DFT results

rev-vdW-DF2 predicts that the band of the Si-O stretch of OH bonded to Si (mixed with the motion of the slab's own bonds; 3 modes per cell) at the reacting site after the step Y-O-H* + HfCl4 → Y-O-HfCl3* + HCl (earlier: YCp3 binds at O-H and loses Cp as CpH, then H2O replaces the grafted group's Cp with OH, releasing CpH (twice)) on α-cristobalite SiO2(101) with a single-silanol density of 4.9 nm⁻² (1.6 nm² cell) (remark: one OH had gained or lost an atom beforehand, which the equation doesn't show; the product may have lower forms) has a d_avg of the bonds involved in the stretching mode of 1.646 angstrom. rev-vdW-DF2 gives the band of the O-H stretch of OH bonded to Ga and In (one mode per cell) at the reacting site after the step O-H* + O-SiH2(NHtBu)* → (O)2SiH2* + tBuNH2 (earlier: SiH2(NHtBu)2 binds at O-H and loses NHtBu as tBuNH2) on amorphous InGaZnO4 with 6.9 OH per nm² (1.2 nm² cell) (remark: one small patch, and a learned potential made the glass; the product may have lower forms) a d_avg of the bonds involved in the stretching mode of 0.976 angstrom.